We ran HSE06 on r2SCAN geometries on an In atom (neighbours O at 2.07, 2.08, 2.09, 2.23, 2.27 and 2.49 Å; nearest metal Zn at 3.05 Å; 4.7 Å from the defect) at an O vacancy (charge +1; the missing O was bonded to 1 In, 1 Ga and 2 Zn; nearest metals Ga at 1.8 Å, Zn at 2.0 Å, In at 2.3 Å, Zn at 2.6 Å and Ga at 3.5 Å) in underdense amorphous InGaZnO4 of density 5.53 g/cm³ (remark: not checked against measurements; a learned potential made the glass; this method's Ga and In couplings were 30 to 70% too small in two measured radicals; the isotropic part lacks core polarization; this form is never the stable one in HSE06) and found that its Fermi contact term for ¹¹⁵In is 92.0 MHz, its principal hyperfine parameter A_ii of ¹¹⁵In (smallest in magnitude) is 89.0 MHz, its principal value of A(¹¹⁵In) with the second-largest magnitude is 90.0 MHz and its A_max(¹¹⁵In) (hyperfine principal value of largest magnitude) is 97.0 MHz.
When an In atom (neighbours O at 2.05, 2.07, 2.13, 2.26, 2.27 and 2.45 Å; nearest metal Ga at 3.07 Å; 3.56 Å from the defect) at an O vacancy holding two H (charge +1; as two H on metals; the missing O was bonded to 3 In and 1 Zn; nearest metals In at 2.0 Å, Zn at 2.1 Å, In at 2.3 Å, In at 2.5 Å and Zn at 3.6 Å) in amorphous indium gallium zinc oxide with an atomic ratio of In:Ga:Zn = 2:1:2 is calculated with LAK on r2SCAN geometries (remark: a learned potential made the glass; the structure isn't a minimum in HSE06; the isotropic part lacks core polarization; this form is never the stable one in HSE06), the Fermi contact term for ¹¹⁵In is -56.8 MHz, the principal hyperfine parameter A_ii of ¹¹⁵In (smallest in magnitude) is -55.9 MHz, the principal value of A(¹¹⁵In) with the second-largest magnitude is -57.0 MHz and the A_max(¹¹⁵In) (hyperfine principal value of largest magnitude) is -57.7 MHz.
We ran r2SCAN on an In atom (neighbours O at 2.10, 2.15, 2.18 and 2.19 Å; nearest metal In at 3.15 Å; 2.02 Å from the defect) with the most spin in its sphere at an O vacancy (charge +1; the missing O was bonded to 3 In; nearest metals In at 2.0 Å, In at 2.0 Å, In at 2.3 Å, Zn at 3.4 Å and Zn at 3.5 Å) in non-crystalline In-Zn oxide of metal composition In:Zn = 5:1 (remark: not checked against measurements; a learned potential made the glass; it may ionize in a larger cell; this method's Ga and In couplings were 30 to 70% too small in two measured radicals; the isotropic part lacks core polarization; this form is never the stable one in HSE06) and found that its Fermi contact term for ¹¹⁵In is 2718 MHz, its principal hyperfine parameter A_ii of ¹¹⁵In (smallest in magnitude) is 2660 MHz, its principal value of A(¹¹⁵In) with the second-largest magnitude is 2663 MHz and its A_max(¹¹⁵In) (hyperfine principal value of largest magnitude) is 2829 MHz.
When an In atom (neighbours O at 2.16, 2.29, 2.32, 2.39 and 2.52 Å; nearest metal Ga at 3.06 Å; 2.62 Å from the defect) with the most spin in its sphere at an O vacancy (charge +1; the missing O was bonded to 1 In, 1 Ga and 1 Zn; nearest metals Ga at 1.9 Å, Zn at 2.0 Å, In at 2.6 Å, In at 3.1 Å and Ga at 3.4 Å) in amorphous indium gallium zinc oxide with an atomic ratio of In:Ga:Zn = 1:2:1 is calculated with HSE06 on r2SCAN geometries (remark: not checked against measurements; a learned potential made the glass; this method's Ga and In couplings were 30 to 70% too small in two measured radicals; the isotropic part lacks core polarization; this form is never the stable one in HSE06), the Fermi contact term for ¹¹⁵In is 7539 MHz, the principal hyperfine parameter A_ii of ¹¹⁵In (smallest in magnitude) is 7472 MHz, the principal value of A(¹¹⁵In) with the second-largest magnitude is 7473 MHz and the A_max(¹¹⁵In) (hyperfine principal value of largest magnitude) is 7673 MHz.
When an In atom (neighbours O at 2.17, 2.19, 2.20, 2.21, 2.23 and 2.32 Å; nearest metal Zn at 3.09 Å; 6.02 Å from the defect) at an O vacancy (charge +1; the missing O was bonded to 1 In and 3 Zn; nearest metals In at 2.2 Å, Zn at 2.4 Å, Zn at 2.5 Å, Zn at 2.6 Å and Zn at 3.3 Å) in non-crystalline In-Zn oxide of metal composition In:Zn = 1:2 is calculated with r2SCAN (remark: not checked against measurements; a learned potential made the glass; the structure isn't a minimum in HSE06; it may ionize in a larger cell; this method's Ga and In couplings were 30 to 70% too small in two measured radicals; the isotropic part lacks core polarization; this form is never the stable one in HSE06), the Fermi contact term for ¹¹⁵In is 29.3 MHz, the principal hyperfine parameter A_ii of ¹¹⁵In (smallest in magnitude) is 28.1 MHz, the principal value of A(¹¹⁵In) with the second-largest magnitude is 28.2 MHz and the A_max(¹¹⁵In) (hyperfine principal value of largest magnitude) is 31.6 MHz.
We ran HSE06 on r2SCAN geometries on an In atom (neighbours O at 2.08, 2.12, 2.22 and 2.33 Å; nearest metal Zn at 3.25 Å; 2.24 Å from the defect) with the most spin in its sphere at an O vacancy (charge +1; the missing O was bonded to 4 In; nearest metals In at 2.2 Å, In at 2.2 Å, In at 2.3 Å, In at 2.3 Å and Ga at 3.8 Å) in amorphous indium gallium zinc oxide with an atomic ratio of In:Ga:Zn = 3:1:1 (remark: not checked against measurements; a learned potential made the glass; it may ionize in a larger cell; this method's Ga and In couplings were 30 to 70% too small in two measured radicals; the isotropic part lacks core polarization; this form is never the stable one in HSE06) and found that its Fermi contact term for ¹¹⁵In is 4110 MHz, its principal hyperfine parameter A_ii of ¹¹⁵In (smallest in magnitude) is 4013 MHz, its principal value of A(¹¹⁵In) with the second-largest magnitude is 4017 MHz and its A_max(¹¹⁵In) (hyperfine principal value of largest magnitude) is 4300 MHz.
When an In atom (neighbours O at 2.10, 2.10, 2.12, 2.18 and 2.25 Å; H at 2.44 Å; nearest metal Ga at 3.25 Å; 2.44 Å from the defect) at interstitial H (charge 0; as H on metal; nearest metals Zn at 1.8 Å, In at 2.4 Å, Ga at 2.7 Å, In at 3.0 Å and Ga at 3.1 Å) in amorphous indium gallium zinc oxide with an atomic ratio of In:Ga:Zn = 10:1:1 is calculated with r2SCAN (remark: a learned potential made the glass; this method's Ga and In couplings were 30 to 70% too small in two measured radicals; the isotropic part lacks core polarization; this form is never the stable one in HSE06), the Fermi contact term for ¹¹⁵In is -114 MHz, the principal hyperfine parameter A_ii of ¹¹⁵In (smallest in magnitude) is -109 MHz, the principal value of A(¹¹⁵In) with the second-largest magnitude is -114 MHz and the A_max(¹¹⁵In) (hyperfine principal value of largest magnitude) is -118 MHz.
When an In atom (neighbours O at 2.06, 2.11, 2.15, 2.17 and 2.29 Å; nearest metal Ga at 3.15 Å; 2.58 Å from the defect) at an O vacancy (charge +1; the missing O was bonded to 1 In and 2 Ga; nearest metals Ga at 1.5 Å, Ga at 2.5 Å, In at 2.6 Å, In at 3.4 Å and Ga at 3.6 Å) in non-crystalline In-Ga oxide of metal composition In:Ga = 1:5 is calculated with LAK on r2SCAN geometries (remark: not checked against measurements; a learned potential made the glass; the isotropic part lacks core polarization; this form is never the stable one in HSE06), the Fermi contact term for ¹¹⁵In is 104 MHz, the principal hyperfine parameter A_ii of ¹¹⁵In (smallest in magnitude) is 99.0 MHz, the principal value of A(¹¹⁵In) with the second-largest magnitude is 100 MHz and the A_max(¹¹⁵In) (hyperfine principal value of largest magnitude) is 113 MHz.
We ran r2SCAN on an In atom (neighbours O at 2.09, 2.24, 2.26, 2.31 and 2.36 Å; nearest metal In at 3.26 Å; 2.0 Å from the defect) with the most spin in its sphere at an O vacancy (charge +1; the missing O was bonded to 2 In and 2 Zn; nearest metals In at 2.0 Å, Zn at 2.0 Å, In at 2.5 Å, Zn at 2.7 Å and Zn at 3.1 Å) in amorphous indium gallium zinc oxide with an atomic ratio of In:Ga:Zn = 5:1:6 (remark: not checked against measurements; a learned potential made the glass; it may ionize in a larger cell; this method's Ga and In couplings were 30 to 70% too small in two measured radicals; the isotropic part lacks core polarization; this form is never the stable one in HSE06) and found that its Fermi contact term for ¹¹⁵In is 2900 MHz, its principal hyperfine parameter A_ii of ¹¹⁵In (smallest in magnitude) is 2854 MHz, its principal value of A(¹¹⁵In) with the second-largest magnitude is 2855 MHz and its A_max(¹¹⁵In) (hyperfine principal value of largest magnitude) is 2990 MHz.
We ran LAK on r2SCAN geometries on an In atom (neighbours O at 2.07, 2.11, 2.12, 2.17 and 2.17 Å; nearest metal Zn at 2.95 Å; 3.2 Å from the defect) at interstitial H (charge 0; as H on metal; nearest metals Zn at 1.9 Å, Zn at 2.2 Å, Zn at 2.7 Å, Zn at 2.7 Å and Zn at 2.9 Å) in amorphous In-Zn oxide (In:Zn = 1:3) (remark: a learned potential made the glass; the isotropic part lacks core polarization; this form is never the stable one in HSE06) and found that its Fermi contact term for ¹¹⁵In is -31.7 MHz, its principal hyperfine parameter A_ii of ¹¹⁵In (smallest in magnitude) is -31.0 MHz, its principal value of A(¹¹⁵In) with the second-largest magnitude is -31.3 MHz and its A_max(¹¹⁵In) (hyperfine principal value of largest magnitude) is -33.0 MHz.
We ran r2SCAN on an In atom (neighbours O at 2.05, 2.14, 2.17, 2.23 and 2.42 Å; H at 2.12 Å; nearest metal Zn at 3.03 Å; 2.12 Å from the defect) at an O vacancy holding two H (charge +1; as two H on metals; the missing O was bonded to 2 In and 1 Zn; nearest metals Zn at 1.8 Å, In at 2.1 Å, In at 2.2 Å, In at 3.2 Å and In at 3.4 Å) in non-crystalline In-Zn oxide of metal composition In:Zn = 1:1 (remark: a learned potential made the glass; the structure isn't a minimum in HSE06; this method's Ga and In couplings were 30 to 70% too small in two measured radicals; the isotropic part lacks core polarization; this form is never the stable one in HSE06) and found that its Fermi contact term for ¹¹⁵In is -55.6 MHz, its principal hyperfine parameter A_ii of ¹¹⁵In (smallest in magnitude) is -52.9 MHz, its principal value of A(¹¹⁵In) with the second-largest magnitude is -55.7 MHz and its A_max(¹¹⁵In) (hyperfine principal value of largest magnitude) is -58.1 MHz.